Calculated properties

At the r2SCAN+rVV10 level, (La,Sc):ZrO₂, tetragonal P42/nmc, 3.12% La plus 3.12% Sc cation-site substitution with compensating vacancies on 1.56% of O sites (no applied stress, one SQS realization with cell contents Zr₃₀LaScO₆₃) shows an effective coordination number around La of 7.7, a mean bond length at La sites of 2.435 angstrom, an effective coordination number around Zr of 6.7, a mean bond length at Zr sites of 2.154 angstrom, an effective coordination number around Sc of 6.1 and a mean bond length at Sc sites of 2.142 angstrom.
At the r2SCAN meta-GGA level, a vacant O site neighboring Ag on the Zn site in wurtzite zinc monoxide (net magnetization 1 μB (q = 0), 0 μB (q = -1)) (remark: one charge is never the lowest (negative U)) shows a mass-weighted structural difference ΔQ = (Σ mi ΔR_i²)^½ between charge states 0 and -1 of 3.11 amu^½ Å and a maximum displacement of any atom between the q = 0 and q = -1 geometries of 0.20 angstrom.
At the DD-RSH-CAM level, Y on the Zn site in S3 Se1 Zn4 (space group P4̄3m) (atomically ordered alloy) shows a nearest-neighbor Y-S distance (charge state +1) of 2.56 angstrom, an off-center distance of the Y dopant, charge state +1 of 0.09 angstrom, a nearest-neighbor Y-S distance (charge state 0) of 2.57 angstrom, an off-center distance of the Y dopant, charge state 0 of 0.36 angstrom, a nearest-neighbor Y-S distance (charge state -1) of 2.58 angstrom and an off-center distance of the Y dopant, charge state -1 of 0.25 angstrom.
According to r2SCAN on HSE06 geometries, Nb on the Al site in alpha-aluminum(III) oxide (charge 0, spin 1, about C3 symmetry, nucleus: Nb with 6 O at 2.04 to 2.13 Å, part of the defect and with the most spin) (remark: transition-metal guests' couplings missed their lab check; the orbital term is left out, and may be large; in a test radical the isotropic part was over 25% off the all-electron value) has a dipolar ⁹³Nb hyperfine coupling T (A∥ = A_iso + 2T) of -35.1 MHz.
According to r2SCAN+rVV10, a restructured, hydroxylated tetragonal-phase SrTiO₃(001) slab, SrO-terminated, with OH bridging pairs of Sr and lattice OH, with 0.8 HCl per square nanometre adsorbed (1.21 nm² slab cell) (remark: a rebuilt layer, which a real surface needn't reach) has a mean Bader charge per added hydrogen atom bonded to 1 O of 0.64 e and a mean length of the H-O bonds formed by added H with O coordination number 1 of 1.001 angstrom.
According to PBEsol on r2SCAN geometries, Zr on V's site in V2N (space group P-31m) (remark: not checked against measurements) has a solution energy of Zr relative to bulk Zr and bulk V of 0.60 eV.
According to dielectric-dependent range-separated hybrid r2SCAN, an adatom of Nb on free-standing monolayer 2H-WSe2 (remark: a charge is only barely stable) has a q at EF = E_VBM + Eg/2 of 0.00 e, a highest accessible stable charge state q of 2 e and a minimum stable charge state of -1 e.
At the HSE06 hybrid DFT level, carbon on the oxygen site with added hydrogen near the interface of a-SiO₂ on a-InGaZnO₄ (1.2 Å deep in a-SiO₂, measured from interface 1) (remark: one site in one model; includes a wider rearrangement of the stack; an unsure charge correction; its depth differs with its charge; not checked against measurements) shows a H binding energy at fixed charge state q = +2 (free-atom reference, positive = bound) of 1.62 eV.
At the PBE0-D3(BJ) on r2SCAN+rVV10 geometries level, the reaction Si-N + HBr → Si-Br + H-N of one molecule with one Si-N bond in amorphous hydrogenated silicon-rich nitride (SiN:H) with 13 atomic percent hydrogen (simulation cell Si₅₂N₅₆H₁₆) (single representative site, d(Si–N) = 1.75 Å, attacked Si coordination: 1 H + 3 N, leaving N coordination: 3 Si, ∠Si–N–Si = 108° and 133° to the breaking bond) (remark: the glass is a bond-switching model; the highest of 2 saddles) shows a calculated Eg(Γ) at the transition state of 4.04 eV.
According to r2SCAN meta-GGA, Hf on the Si site neighboring Ge on the Si site in beta-trisilicon tetranitride (charge state -2) (remark: such values missed their lab check) has a N 1s binding energy shift relative to defect-free bulk in the initial-state approximation (single atom 3.0 Å from the defect centre) of -1.73 eV, an initial-state N 1s core-level binding-energy shift relative to the perfect crystal (single atom 3.4 Å from the defect center, lower value of the 2 inequivalent sites at that distance) of -2.73 eV, an initial-state N 1s core-level shift (CLS, binding-energy scale) from pristine bulk for one atom in the shell 3.4 Å from the defect center, higher in value of the shell's 2 site classes of -0.35 eV, a N 1s binding energy shift relative to defect-free bulk in the initial-state approximation (single atom 3.6 Å from the defect centre) of -0.89 eV, a Si 2p binding energy shift relative to defect-free bulk in the initial-state approximation (single atom 3.8 Å from the defect centre) of -1.09 eV and a Si 2p binding energy shift relative to defect-free bulk in the initial-state approximation (single atom 3.9 Å from the defect centre) of -0.92 eV.
At the TASK level, a Si vacancy with added 3 H near the interface of pseudomorphic Si0.75Ge0.25 on Si(001) (3.4 Å into the Si0.75Ge0.25 from interface 1) (remark: one site in one model; the same calculation in HSE06 missed its lab check) shows a 0/-1 trap level above the Si₀.₇₅Ge₀.₂₅ valence band edge of 0.63 eV.
According to r2SCAN on r2SCAN+rVV10 geometries, a freestanding ZrO₂ membrane with (001) faces and 6 cation layers, derived from the tetragonal P42/nmc polymorph (orientation given for a 3.6 × 3.6 × 5.2 Å bulk cell, each surface carrying 1 adsorbed HCl per 26 Å²) (remark: not checked against measurements; the film left that phase as it relaxed, and what it became depends on the search; the bare film is only metastable) has a binding energy per adsorbed HCl relative to the pristine film (negative for favorable binding) of -1.651 eV.
At the r2SCAN meta-GGA level, Pd on the Ti site in rutile (titanium(IV) oxide) (net magnetization 1 μB (q = -1), 2 μB (q = -2)) (remark: a lower electronic state was found; depends on the cell's size; such energies were too low in their lab check) shows a vertical optical ionization energy, electron to the conduction band, initial charge state -2 of 1.65 eV.
According to HSE06 ΔSCF on r2SCAN+rVV10 geometries, an In atom (bonded to 3 C, and to O of the surface) of intact adsorbed InMe3 on NH₂-, OH- and NH-terminated amorphous Si₂N₂O (1.7, 3.4 and 3.4 per nm², respectively) (surface concentration Γ = 0.85 nm⁻²) (remark: not checked against measurements; one small patch, and a learned potential made the glass; the surface is metastable, as it has a lower form) has a ΔBE(In 3d5/2) vs. In bonded to 3 C in InMe3(g) of -1.65 eV.
According to RPBE at r2SCAN's lattice, Al on the La site in hexagonal lanthanum sesquioxide (space group P3̄m1) (charge -1, Cs but nearly C3v symmetry, local vibrational mode: the 2nd highest of 4) (remark: its lab check passed, but had no case like this) has a mode frequency (harmonic) of 663 cm-1.
At the HSE06 on r2SCAN geometries level, an O atom (bonded to 3 In and 1 Zn; 2.96 Å from the defect) at interstitial H (charge -1; as a hydroxyl; nearest metals Zn at 2.4 Å, Zn at 2.5 Å, In at 2.7 Å, In at 3.0 Å and Zn at 3.1 Å) in In-Ga-Zn oxide (amorphous, 5:1:3 metal atomic ratio) (remark: such values missed their lab check; a learned potential made the glass; it may ionize in a larger cell; metals trap two of the electrons, and in HSE06 such forms are almost never as stable as charge +1) shows a ¹⁷O quadrupole coupling constant (C_Q) of -2.75 MHz.
According to ωB97M-V/SMD//B3LYP-D4 with no outer waters, the [Sn(C₁₀H₁₂N₂O₈)(H₂O)₂] species in an aqueous medium (square antiprismatic, singlet, ligand bound by 2 amine N and 4 carboxyl O; ligand, in any protonation state: ethylenediaminetetraacetate) has a HOMO energy level (E_HOMO) of -10.119 eV, a lowest unoccupied MO energy (orbital may be spatially diffuse) of 0.093 eV, a continuum-model energy of solvation of -214.7 kJ/mol and an electric dipole moment of 6.25 D.
According to r2SCAN+rVV10, the band of the Si-O stretch of OH bonded to Si (mixed with the bend of OH bonded to Si; motion of the slab's own bonds; 9 modes per cell) at the reacting site after the step O-H* + HfCl4 → O-HfCl3* + HCl on 4H-SiC(0001), with one OH on each top Si atom (1.0 nm² cell) (remark: an idealized termination; the product may have lower forms) has an intensity-weighted ⟨ν̃_harm⟩ of 888 cm-1 and a ν̃_harm with H replaced by ²H of 874 cm-1.
According to HSE06 ΔSCF on r2SCAN+rVV10 geometries, a Mo atom (in C12H31MoN4; bonded to 4 N, and to O of the surface) of reacted Mo(NtBu)2(NMe2)2 (turned into C12H31MoN4 (with H from the slab, on O)) on silicon (100) surface (2×1) whose dimers each carry one hydrogen atom and one OH group, with all the groups on the same side of the row (surface concentration Γ = 0.42 nm⁻²) (remark: not checked against measurements; the surface is metastable, as it has a lower form; other products may be lower; less sure, as electrons probably drifted into a level that the hole pulls down; less sure for a transition metal in a compound) has a core-level Mo 3d5/2 binding-energy shift (relative to Mo bonded to 4 N in gaseous Mo(NtBu)2(NMe2)2) of -0.11 eV.
According to ωB97M-V//r2SCAN+rVV10 with a CCSD(T) cluster correction, the etch step (*CH2)2(*O)SiF + H(g) → (*CH2)(*O)SiHF + *CH2• (H• breaking the Si-C back bond, from the Si side; CH2 in place of two of the site's O neighbours) on hydroxylated (101) surface of α-cristobalite SiO₂ with 4.9 single silanol groups nm⁻² (1.63 nm² slab cell) (remark: this method missed its lab check on barriers; semilocal DFT tends to lower or remove radicals' barriers) has an intrinsic barrier from the adsorbed state of 0.86 eV.
At the rev-vdW-DF2 level, Al(CH3)2Cl adsorbed on Al-terminated γ-TiAl(110) precovered with 3.7 CH3CH(CH3)O per nm² (slab cell with a surface area of 1.37 nm²) (remark: an adsorbed state may be short-lived; the search may have missed a lower arrangement of the layer) shows a net atoms-in-molecules (AIM) charge of the adsorbate of -0.03 e, a change in work function due to adsorption of 0.27 eV and a highest harmonic wavenumber of the adsorbate of 3017 cm-1.
At the r2SCAN meta-GGA level, Hf at the (101̄2)[12̄10] symmetric tilt grain boundary of hcp Ru (A = 0.69 nm² per solute) (remark: not checked against measurements) shows a solute segregation energy at the as-cleaved fracture surface, no redistribution to more stable sites, relative to a substitutional site in bulk Ru (negative means attraction to the surface) of -0.99 eV.
According to LC-ωPBE-D3(BJ)/SMD//B3LYP-D4 with no outer waters and a literature proton hydration energy, the reaction [CeF₄(H₂O)₄](aq) ⇌ [CeF₄(OH)(H₂O)₂]⁻(aq) + H₂O + H⁺(aq) (remark: the same calculation in ωB97M-V/SMD missed its lab check; the method's mean absolute error on like measurements is 4.1 log units) has an acid dissociation constant (pKa) at 25 °C of 7.2.
According to RPBE on r2SCAN+rVV10 geometries, a short-circuited TiN(111)/Al₀.₈₆B₀.₁₄N(0001)/TiN(111) capacitor with a wurtzite film and N-terminated electrodes (thickness: 8 cation planes, alloy ordering: zigzag chains of the minority cation, electrodes: B1 TiN strained to the film, domain state: single) (remark: the same calculation in HSE06 missed its lab check; an electrode reconstructed; an interface reacted) has a Schottky barrier for electrons ΦBn (P away from the contact) of 3.25 eV, an electron injection barrier at the electrode to which the polarization points of 3.19 eV, a hole Schottky barrier height with polarization pointing away from the interface of 1.31 eV and a hole SBH at the interface on the head side of the polarization vector of 1.36 eV.